We ran rev-vdW-DF2 on the reaction Ru(cymene)(chd)* → Ru(chd)* + cymene* on Ru(10-15) precovered with 5.9 NH per nm² (1.69 nm² cell, chd: 1,3-cyclohexadiene, cymene: p-cymene) (remark: the barrier may be far too high, as the path may not begin at the reactant's lowest pose; the layer rearranges into a higher form than its reference, and a lower one may exist; the search may have missed a lower arrangement of the layer) and found that its transition-state Ru–C bond length for the bond being broken is 3.15 Å, its TS imaginary mode frequency with a frozen slab (absolute value) is 48 1/cm, its net charge on the adsorbate at the saddle point (Bader partitioning) is -0.65 e and its zero-point energy contribution to the forward activation barrier is 0.00 eV.